DFT results

Q: What does r²SCAN give for the (321) surface of Sc4C3 (I-43d) (remark: may be polar)?
A: The surface formation energy is 2.01 J/m2.

Q: What does r²SCAN give for Ru2ScSb (Fm-3m)?
A: The formation energy from the elements is -0.66 eV/atom.

Task: estimate the HSE06 result for GaSiO3 (I41/a).
Answer: theoretical E_gap 4.41 eV

Task: estimate the HSE06 result for CuCdGaS3 (C2221).
Answer: theoretical E_gap 1.88 eV